Simulation summary

According to r2SCAN, the (101) surface of Sc3Se2S2 in C2/m has a surface energy σ of 0.6 J m-2.
At the r2SCAN level, the (121) facet of TlGe2Te3 in Imm2 (remark: perhaps lowered by a distortion) shows a surface energy σ of 0.2 J m-2.
According to r²SCAN+rVV10, the (110) facet of BeGeN2 in Pna2_1 has a surface energy σ of 2.4 J m-2.
At the r2SCAN level, the (111) facet of FeNiSi4 in I4_1/amd (no spin) shows a surface energy σ of 1.7 J m-2.
According to r2SCAN, the (10-10) facet of NaGa3N3H in P3m1 (remark: may be polar) has a surface energy σ of 1.5 J m-2.
According to r2SCAN, the (112) facet of BeZnSb4 in P4_1 (remark: may be polar) has a surface energy σ of 0.6 J m-2.
According to r²SCAN+rVV10, the (0001) surface of (S6)(As4O6) in R-3m has a surface energy σ of 0.1 J m-2.
According to r2SCAN, the (310) surface of SrGeO3 in Pm-3m has a surface energy σ of 1.2 J m-2.
According to r²SCAN+rVV10, the (210) surface of ScTe4 in P4/mcc has a surface energy σ of 0.4 J m-2.
At the PBEsol level, the (01-18) facet of TiTaRe2 in R-3m shows a surface energy σ of 3.3 J m-2.
According to r²SCAN+rVV10, the (10-14) surface of Bi2SbAs in R3m has a surface energy σ of 0.5 J m-2.
At the r2SCAN level, the (01-12) facet of LaAgHf2N4 in P-3m1 shows a surface energy σ of 1.0 J m-2.
At the r2SCAN level, the (320) surface of BeSiP2 in Pna21 (remark: may be polar) shows a surface energy σ of 1.1 J m-2.
According to r2SCAN, the (001) facet of AgZn2GaTe4 in I-42m has a surface energy σ of 0.4 J m-2.
At the r2SCAN level, the (210) facet of Nb6IrSi in Pm-3 shows a surface energy σ of 2.5 J m-2.
According to r2SCAN, the (120) facet of NaZnSnSb in P2_12_12_1 has a surface energy σ of 0.5 J m-2.